Simulation summary

Sc6Ru7Ga16 [Fm-3m] by r2SCAN meta-GGA -> ω_p 2.60 eV, Fermi-surface rms average of v_F 3.02 ×10⁵ m/s, λ × ρ_0 24.0 ×10⁻¹⁶ Ω m²
ScCu12 [I4/mmm] by r2SCAN meta-GGA -> ω_p 5.36 eV, Fermi-surface rms average of v_F 5.90 ×10⁵ m/s, λ × ρ_0 11.0 ×10⁻¹⁶ Ω m², smallest intraband plasma frequency 4.49 eV, largest principal value of ω_p 5.75 eV, ρ_0λ along the best axis 9.95 ×10⁻¹⁶ Ω m²
orthorhombic Al5Ga3La2 [Ibam, #72] by r2SCAN meta-GGA -> ω_p 4.22 eV, Fermi-surface rms average of v_F 5.27 ×10⁵ m/s, λ × ρ_0 16.0 ×10⁻¹⁶ Ω m², smallest intraband plasma frequency 3.90 eV, largest principal value of ω_p 4.64 eV, ρ_0λ along the best axis 12.4 ×10⁻¹⁶ Ω m²
orthorhombic Sc2B3C [Pmm2, #25] by r2SCAN meta-GGA -> ω_p 5.13 eV, Fermi-surface rms average of v_F 6.63 ×10⁵ m/s, λ × ρ_0 12.7 ×10⁻¹⁶ Ω m², smallest intraband plasma frequency 4.79 eV, largest principal value of ω_p 5.64 eV, ρ_0λ along the best axis 10.4 ×10⁻¹⁶ Ω m²